We ran transition-state theory with Eckart tunneling on r2SCAN-D4//ωB97X-D3(BJ) on the gas-phase reaction Mo(cyclo[CH2CHCHCHCHCHCH])(CO)2 + HOSiH2OSiH2OH → MoH(cyclo[CH2CHCHCHCHCHCH])(OSiH2OSiH2OH)(CO)2 (second reactant: a molecular model of a pair of neighbouring silanols; surface modeled: silica) (remark: not checked against measurements; a proton relay through the neighboring OH wasn't searched, and can be far lower; overstated, as the saddle lies below the reactants) and found that its log10 of the rate constant in cm³ molecule⁻¹ s⁻¹ (100 °C, high-pressure limit) is -13.2, its log10 of the rate constant in cm³ molecule⁻¹ s⁻¹ (200 °C, high-pressure limit) is -13.9, its log10 of the rate constant in cm³ molecule⁻¹ s⁻¹ (300 °C, high-pressure limit) is -14.4 and its log10 of the rate constant in cm³ molecule⁻¹ s⁻¹ (400 °C, high-pressure limit) is -14.8.
When a near-interface carbon interstitial in SiO$_{2}$/4H-SiC(1$\bar{1}$00) (in amorphous SiO$_{2}$, 5.7 Å from interface 1, coordinated by 1 O and 1 Si in charge state +2 and by 1 O and 2 Si in charge state -2) is calculated with hybrid DFT (HSE06) (remark: one site in one model; shallow levels aren't counted; includes a wider rearrangement of the stack), the stable charge with the Fermi level at the VBM of 4H-SiC is 2 e and the stable charge with the Fermi level at the CBM of 4H-SiC is 0.00 e.
When one H2 molecule in vitreous GeS$_{2}$ (diffusion bottleneck in a single cell, its center 2.27 Å from the closest atom of the guest-free glass, closest contact d(H–S) = 2.56 Å) is calculated with r2SCAN on r2SCAN+rVV10 geometries (remark: not checked against measurements; a learned potential made the glass; the top is approximate, as no saddle converged), the barrier to permeation (highest point of the easiest path through the glass, relative to the free gas) is 0.39 eV and the barrier to diffusion (highest point of the easiest path through the glass, relative to the lowest site) is 0.43 eV.
When amorphous TaN (melt-quenched) is calculated with DFT (PBEsol) (remark: a learned potential made the glass), the shortest distance from N to the nearest N is 2.37 Å, the shortest distance from N to the nearest Ta is 1.90 Å and the shortest distance from Ta to the nearest Ta is 2.60 Å.